{"formula": "monoclinic hafnia", "sg": "P2_1/c", "case": "lead replacing hafnium, spin magnetic moments of 1 and 0 μB in charge states +1 and 0, respectively", "xc": "DFT-HSE06", "remark": "the host also self-traps holes; such energies were too low in their lab check", "vertical valence-band-to-defect transition energy, initial charge +1 [eV]": 1.42}
{"formula": "beta-silicon nitride", "sg": "P6_3/m", "case": "rhenium replacing silicon, spin state with total moment 1 μB for defect charge -4 and 2 μB for defect charge -5, metastable form of the defect at charge -5", "xc": "HISS", "remark": "one charge is never the lowest (negative U); an unsure charge correction; such values missed their lab check", "vertical photoionization energy for electron emission from charge state -5 [eV]": 1.18, "vertical emission energy for recombination of a valence band hole with the defect in charge state -5 [eV]": 5.44}
{"formula": "InGaZnO4 (IGZO)", "sg": "P2/m", "case": "phosphorus replacing oxygen, cation-ordered structure, O site coordinated by 2 Ga + 2 Zn, average distance 2.03 Å, total magnetic moment 0 μB for q = +1 and 1 μB for q = 0, metastable configuration for q = +1", "xc": "HISS", "remark": "one charge is never the lowest (negative U); such values missed their lab check", "vertical photoionization energy for electron emission from charge state 0 [eV]": 2.94, "vertical emission energy for recombination of a valence band hole with the defect in charge state 0 [eV]": 1.10}
{"formula": "monoclinic gallium(III) oxide", "case": "nitrogen replacing oxygen, 3-fold Ga-coordinated O site, mean distance 1.91 Å, total magnetic moment 1 μB for q = +4 and 0 μB for q = +3", "xc": "DFT-r2SCAN", "remark": "it has rearranged away from the named sites; the same atoms are lower as another defect; one charge is never the lowest (negative U); the spin is unsure; the host also self-traps holes; such energies were too low in their lab check", "vertical valence-band-to-defect transition energy, initial charge +4 [eV]": 1.77}
{"formula": "α-Al2O3", "sg": "R-3c", "case": "Fe on Al's site, net spin 4 μB at charge -1 and 3 μB at charge -2", "xc": "DD-r2SCAN", "remark": "such values missed their lab check", "vertical photoionization energy for electron emission from charge state -2 [eV]": 2.47, "vertical emission energy for recombination of a valence band hole with the defect in charge state -2 [eV]": 7.68, "vertical valence-band-to-defect transition energy, initial charge -1 [eV]": 10.13}
{"formula": "bixbyite indium(III) oxide", "case": "missing oxygen atom, spin magnetic moments of 0 and 1 μB in charge states +2 and +1, respectively", "xc": "DD-r2SCAN", "remark": "such values missed their lab check", "vertical photoionization energy for electron emission from charge state +1 [eV]": 1.19}
{"formula": "4H-silicon carbide", "case": "native carbon interstitial, spin state with total moment 2 μB for defect charge 0 and 1 μB for defect charge -1, metastable form of the defect at charge 0", "xc": "DFT-HSE06", "remark": "such energies were too low in their lab check", "vertical photoionization energy for electron emission from charge state -1 [eV]": 1.74, "vertical emission energy for recombination of a valence band hole with the defect in charge state -1 [eV]": 1.40}
{"formula": "low quartz (silicon dioxide)", "case": "interstitial iridium, spin state with total moment 0 μB for defect charge -1 and 1 μB for defect charge -2, metastable form of the defect at charge -1", "xc": "DFT-r2SCAN", "remark": "such energies were too low in their lab check", "vertical photoionization energy for electron emission from charge state -2 [eV]": 2.64, "vertical emission energy for recombination of a valence band hole with the defect in charge state -2 [eV]": 3.96}
{"formula": "α-gallium(III) nitride", "case": "interstitial gold, spin state with total moment 0 μB for defect charge +1 and 1 μB for defect charge 0, metastable form of the defect at charge +1", "xc": "HISS", "remark": "such values missed their lab check", "vertical photoionization energy for electron emission from charge state 0 [eV]": 1.64, "vertical emission energy for recombination of a valence band hole with the defect in charge state 0 [eV]": 2.42}
{"formula": "wurtzite aluminum nitride", "case": "interstitial carbon, spin state with total moment 1 μB for defect charge -1 and 0 μB for defect charge -2, metastable form of the defect at charge -2", "xc": "DFT-HSE06", "remark": "such energies were too low in their lab check", "vertical photoionization energy for electron emission from charge state -2 [eV]": 1.96, "vertical emission energy for recombination of a valence band hole with the defect in charge state -2 [eV]": 3.63}
{"formula": "monoclinic zirconium dioxide", "sg": "P2_1/c", "case": "interstitial fluorine, spin state with total moment 2 μB for defect charge +1 and 1 μB for defect charge 0, metastable form of the defect at charge 0", "xc": "HISS", "remark": "the same atoms are lower as another defect; the host also self-traps holes; such values missed their lab check", "vertical valence-band-to-defect transition energy, initial charge +1 [eV]": 2.91}
{"formula": "Si2N2O", "sg": "Cmc21", "case": "vacancy of N, net spin 0 μB at charge -1 and 1 μB at charge -2", "xc": "DFT-HSE06", "remark": "such energies were too low in their lab check", "vertical photoionization energy for electron emission from charge state -2 [eV]": 1.44, "vertical emission energy for recombination of a valence band hole with the defect in charge state -2 [eV]": 5.15}
{"formula": "diamond cubic silicon", "sg": "Fd-3m", "case": "substitutional tungsten impurity, spin magnetic moments of 2 and 1 μB in charge states 0 and -1, respectively", "xc": "HISS", "remark": "such values missed their lab check", "vertical photoionization energy for electron emission from charge state -1 [eV]": 0.06, "vertical emission energy for recombination of a valence band hole with the defect in charge state -1 [eV]": 1.36}